First-principles data

A Zn atom (in C2H5Zn; bonded to C, and to O and Ge of the surface) of reacted ZnEt2 (split into C2H5Zn (on Ge and O) and C2H5 (on Si)) on Si0.5Ge0.5(100) with every Si–Ge dimer saturated by OH (on Si) and H (on Ge), adjacent dimers in a row oppositely oriented (coverage 0.82 per nm²) was studied in HSE06 ΔSCF on r2SCAN+rVV10 geometries (remark: its lab check passed, but had no case like this; one random arrangement of the alloy; its calibration, in a metal, may not carry over; other products may be lower), where its EB(Zn 2p3/2) (adsorbate-free surface E_vac = 0, calibrated to one experimental line) equals 1026.48 eV.
Within PBEsol ΔSCF on r2SCAN+rVV10 geometries, a surface Zn atom (bonded to 2 F and O, and to S of the adsorbate; 0.2 Å below the adsorbate-free surface's top heavy atom) beside intact adsorbed EtSH on wurtzite ZnO(10-10) bearing 11.9 F per nm² after fluorination (coverage 0.75 per nm²) (remark: its lab check passed, but had no case like this; the surface is metastable, as it has a lower form; its calibration, in a metal, may not carry over; a bond of the surface opens) is found to have an EB(Zn 2p3/2) (adsorbate-free surface E_vac = 0, calibrated to one experimental line) of 1028.53 eV.
A Zn atom (in C2H5Zn; bonded to C, and to 2 O of the surface) of the adsorbed product of the step O-H* + ZnEt2 → O-ZnEt* + C2H6 on am-Al2O3 with a surface OH concentration of 7.2 per nm² (coverage 0.90 per nm²) was studied in r2SCAN ΔSCF on r2SCAN+rVV10 geometries (remark: its lab check passed, but had no case like this; one small patch, and a learned potential made the glass; the surface is metastable, as it has a lower form; its calibration, in a metal, may not carry over; the product may have lower forms), where its EB(Zn 2p3/2) (adsorbate-free surface E_vac = 0, calibrated to one experimental line) equals 1027.68 eV.
A surface Zn atom (bonded to 3 S, and to Cl of the adsorbate; 2.1 Å below the adsorbate-free surface's top heavy atom) beside reacted HfCl4 (turned into Cl4H2HfS (with H2S from the slab, on S and Zn)) on zinc-blende ZnS(110), with one H2S for each top Zn, a third of them split into SH and H (coverage 0.82 per nm²) was studied in PBEsol ΔSCF on r2SCAN+rVV10 geometries (remark: its lab check passed, but had no case like this; the surface is metastable, as it has a lower form; its calibration, in a metal, may not carry over; other products may be lower), where its EB(Zn 2p3/2) (adsorbate-free surface E_vac = 0, calibrated to one experimental line) equals 1026.50 eV.